NaP2BiSe6 (space group P21)
functional: DFT-PBE
lattice parameter a: 7.047 Å
unit-cell parameter b: 7.599 Å
unit-cell parameter c: 10.03 Å
ρ_calc: 4.753 g/cc
mean distance to the closest neighbouring atom: 2.361 Å
angle β between the conventional lattice vectors a and c: 92.59 °

TaPtSe4 (space group P-3m1, #164), P_Se defect (next to 3 Pt), substituted fraction x = 1/16
functional: rev-vdW-DF2
lattice parameter a: 3.607 Å
unit-cell parameter c: 11.52 Å
mean dopant–neighbour distance over the 3 closest atoms: 2.372 Å
relative change in mean atomic volume: -2.400 %

MoP (molybdenum phosphide) (space group P3m1, #156), +2.4% biaxial strain in the (0001) plane
functional: DFT-PBEsol
lattice parameter a: 3.285 Å
unit-cell parameter c: 3.122 Å

TiMo3N4 (space group P-3m1), B substituting for N (next to 3 Mo and 3 Ti), under +2% of biaxial strain in the (0001) plane, 6.25% B
functional: DFT (LDA)
lattice parameter a: 2.867 Å
unit-cell parameter c: 11.02 Å
mean dopant–neighbour distance over the 6 closest atoms: 2.176 Å
relative change in mean atomic volume: 0.396 %